DFT results

Formula & System & Method & Remark & O-H stretching vibration wavenumber without anharmonic correction [1/cm] & O-H bond length [Å] & H Bader charge [e] \\
\hline
H interstitial in amorphous InGaZnO$_{4}$ (cooling rate 270 K/ps) & defect charge +1, OH group bound through O to two Zn (1.95, 2.24 Å) and one In (2.22 Å), next-nearest O at 2.17 Å from H & r2SCAN & a learned potential made the glass; this method's wavenumbers just missed their lab check & 3608 & 0.974 & 0.59 \\